DFT results

formula & space group & system & functional & remark & result & experimental value \\
\hline
pyrochlore V$_{2}$Lu$_{2}$O$_{7}$ & - & +2.4% uniaxial strain along [110] & MACE-MPA-0 (machine-learned potential) & - & elastic strain energy 4.223 meV/atom; uniaxial stress (+ tensile, − compressive) 4.984 GPa & - \\
Zr$_{2}$Se & #194 & +1.5% biaxial strain in the (11-20) plane & r2SCAN & - & calculated VBM–CBM gap 0.00 eV & - \\
CaO$_{4}$Br$_{2}$ & #68 & on the lattice of SrO4Br2 & BLYP+D3(BJ) & without LO-TO splitting & highest Γ-point phonon frequency 669 cm^-1 & - \\
GaZn2SbSO5 & P1 & - & PBEsol & - & wavenumber of the lowest-lying optical phonon at the Brillouin zone centre (negative if imaginary) 69.46 cm^-1 & - \\
PdTa & #123 & - & LDA & - & volume per atom 15.4 Å³/atom & - \\
K$_{5}$H$_{3}$F$_{2}$ & #12 & - & rev-vdW-DF2 & - & volume per atom 20.2 Å³/atom & - \\
PdPtY$_{2}$ & #225 & - & PET-MAD-S 1.6 (machine-learned potential) & - & speed of sound (longitudinal, polycrystalline) 3.632 km s⁻¹; transverse acoustic velocity v$_{T}$ in polycrystalline form 1.790 km s⁻¹; Debye temperature from elastic constants 215.9 K & - \\
tin(II) bromide & #12 & at 8 GPa & r2SCAN+rVV10 & - & lattice parameter a 11.67 angstrom; b-axis lattice constant 4.204 angstrom; c-axis lattice parameter 9.350 angstrom; mass per unit volume 6.051 g/cm³; mean nearest-neighbour distance 2.811 angstrom; shortest Sn–neighbor distance in the first coordination shell 2.771 angstrom & SnBr2 (Pnma) at ambient pressure: density = 4.92 g/cm³ \\
Al$_{7}$P$_{4}$As$_{3}$ & #160 & - & LDA & - & average electron effective mass 0.32 m_0 & - \\
TaNb2N3 & P31m & - & PET-OMAD-S (machine-learned potential) & - & volume per atom 12.8 Å³/atom & - \\
CsO$_{2}$Cl & #63 & - & r2SCAN & - & calculated direct gap E$_{g}$,dir 3.190 eV & - \\
NiPdZn10 & C2/m & - & r2SCAN & - & mean Ni-site bond distance (CN = 12) 2.646 angstrom & - \\